hydroxylated monoclinic HfO2(-111) surface (2.3 terminal OH/nm², 2.3 bridging OH/nm²), C atom (in C11H19O2; bonded to 3 H and C; one of 6 alike) of reacted 2,2,6,6-tetramethyl-3,5-heptanedione (enol) (split into C11H19O2 (on Hf) and H (on O)), areal coverage of 0.57 per square nanometer / PBEsol ΔSCF on r2SCAN+rVV10 geometries (remark: not checked against measurements; other products may be lower) / core-level C 1s binding-energy shift (relative to C bonded to 3 H and C in gaseous Hthd, a mean over 6 such atoms) -0.50 eV
amorphous InGaZnO_x (In/Ga/Zn molar ratio 1/3/2), Zn atom (bonded to 4 O; 2.75 Å from the defect) at interstitial H (charge -1; as a hydroxyl; nearest metals Ga at 2.4 Å, Ga at 2.7 Å, Ga at 2.7 Å, Zn at 2.7 Å and Zn at 2.7 Å) / r2SCAN (remark: such values missed their lab check; a learned potential made the glass; metals trap two of the electrons, and in HSE06 such forms are almost never as stable as charge +1; includes a lasting rearrangement of the glass) / nuclear quadrupole coupling constant C_Q of ⁶⁷Zn 15.2 MHz / quadrupolar asymmetry 0.47
aluminium nitride, Hf_Al-Mg_Al associate, charge +1, spin 1/2, about Cs symmetry, nucleus: Mg with 4 N at 1.99 to 2.18 Å, part of the defect, 2.18 Å from the atom with the most spin / PBEsol on HSE06 geometries / ²⁵Mg quadrupolar coupling constant C_Q 13.6 MHz / atomic spin population (Voronoi partitioning) 0.021 electrons
α-cristobalite SiO2(101) with 4.9 single silanols per nm², band of the antisymmetric C-H stretch of CH3 bonded to N (the lower in wavenumber of 2 such; 7 modes per cell) at the reacting site after the step O-H* + Mo(NMe2)4 → O-Mo(NMe2)3* + HNMe2, 1.6 nm² cell / rev-vdW-DF2 (remark: the product may have lower forms) / mean bond distance of the stretching bonds 1.108 Å